Computed values

At the r2SCAN meta-GGA level, a neutral Cd vacancy defect (next to 4 S and 2 Se) in orthorhombic ZnCd₃S₂Se₂ in No. 38 (32-atom cell, from the pure elements) (remark: doubtful: it includes the strain energy of another functional's geometry) shows a defect formation energy of 3.02 eV. At the HSE06 hybrid DFT level, a neutral Pt-on-La antisite in La2Pt8P in Cm (33-atom cell) shows a near-Fermi-level density of states (DOS, window half-width ≈ 0.4 eV) of 0.373 states/eV per atom. At the MACE-MPA-0 (machine-learned potential) level, a neutral Zr vacancy (site 1 of 2) in ZrTiN2 in P-3m1 (48-atom cell, from the pure elements) shows a defect formation energy of 3.03 eV. At the HSE06 hybrid DFT level, the (010) facet of monoclinic Pb₆Se₅ in No. 12 (12.6 Å film) (remark: doubtful: this k-mesh is coarse for a metal) shows a conduction band minimum below the vacuum level of 3.95 eV. According to HSEsol, hexagonal SnCa₃ in No. 176 has a calculated energy gap of 0.00 eV. According to PET-MAD-S 1.6 (machine-learned potential), orthorhombic CuLi₂As in No. 63 has a Hill-averaged shear modulus GH of 27.72 GPa, a polycrystalline Young's modulus (Hill) of 68.02 GPa, a frequency of the highest optical mode at Γ in the computed cell of 387.1 cm⁻¹, a Hill-averaged Poisson ratio of 0.227, a vL (polycrystal) of 4.416 km s⁻¹ and a transverse wave speed cT in a polycrystalline solid of 2.625 km s⁻¹. At the r2SCAN meta-GGA level, a Sb substitutional on Ge (site 2 of 5) in triclinic Sn₂Ge₅ in No. 2 (1 in 20) (remark: doubtful) shows a ΔE_sub of 0.55 eV. At the r2SCAN meta-GGA level, a neutral Pt vacancy in Sr2CaPt6PdB2 in P-1 (36-atom cell) shows a maximum displacement of a host atom from its unrelaxed position of 0.123 angstrom. According to HISS, hexagonal ErH₃O₃ in No. 176 (remark: not the ground state) has a largest on-site spin moment of 2.978 μB. According to DFT (PBEsol), the (101̄0) facet of hexagonal Al₃PdCa₃Ge₂ in No. 189 (6.0 Å film) (remark: doubtful) has a near-Fermi-level density of states (DOS, window half-width ≈ 0.2 eV) of 0.998 states/eV per atom. At the r2SCAN meta-GGA level, a neutral B vacancy (next to 1 B) in W3RhB3 in Cmcm (42-atom cell) shows a near-Fermi-level density of states (DOS, window half-width ≈ 0.4 eV) of 0.420 states/eV per atom. According to HSE06 hybrid DFT, an Y substitutional on Sc (site 2 of 2) in trigonal GaInScN₃ in No. 156 (1 in 6) (remark: doubtful: it includes the strain energy of another functional's geometry) has a ΔE_sub of 0.75 eV. According to vdW-DF2, a neutral Ca-on-Pb antisite defect in cubic Pb₃Ca in No. 221 (32-atom cell, Ca-rich) (remark: doubtful: it includes the strain energy of another functional's geometry) has a defect formation energy of -0.84 eV. According to rev-vdW-DF2, a S substitutional on Te (site 1 of 2) in hexagonal titanium ditelluride (TiTe₂) in No. 186 (1 in 16) has a near-Fermi-level density of states (DOS, window half-width ≈ 0.4 eV) of 0.529 states/eV per atom. At the r2SCAN meta-GGA level, a neutral Cl vacancy defect in tetragonal PdRb₂Br₄Cl₂ in No. 139 (36-atom cell, from the pure elements) shows a defect formation energy of 1.21 eV. According to HSE06 hybrid DFT, a neutral La-on-Pd antisite (site 1 of 3) in La2PtPd5 in Pbam (32-atom cell, from the pure elements) (remark: doubtful: it includes the strain energy of another functional's geometry) has a defect formation energy of 1.83 eV. According to HSE06 hybrid DFT, the (100) facet of tetragonal BeCN₂ in No. 119 (8.9 Å film) has a calculated energy gap of 5.36 eV. At the HSE06 hybrid DFT level, an As substitutional on O (next to 1 Ti and 2 V) in tetragonal VTiO₄ in No. 109 (1 in 24) shows a near-Fermi-level density of states (DOS, window half-width ≈ 0.4 eV) of 0.006 states/eV per atom, a total spin magnetic moment of the cell of 9 μB and a largest on-site spin moment of 1.587 μB. At the HSE06 hybrid DFT level, tetragonal GaPt₂Zr₂Sb in No. 122 shows a calculated energy gap of 1.41 eV. At the r2SCAN+SOC level, the (110) surface of PdAuSn in I4mm (12.5 Å film) shows an E_vac − EF of 4.67 eV. According to r2SCAN meta-GGA, triclinic NbCaO₄ in No. 2 has a formation energy of -2.92 eV atom⁻¹. According to r2SCAN meta-GGA, the (001) facet of monoclinic Sn₂InAu₈ in No. 12 (19.3 Å film) (remark: doubtful: the cells may differ in a second way, such as a distortion that only some of them made, so their differences needn't come from the stated change) has an E_vac − EF of 4.57 eV. At the PET-OMAD-S (machine-learned potential) level, Y2Ga4ScAlN8 in Amm2 shows a θD^el of 475.3 K. According to r2SCAN meta-GGA, the (110) surface of Cs3IrH6 in Fm-3m (9.5 Å film) has a conduction band minimum below the vacuum level of 1.33 eV.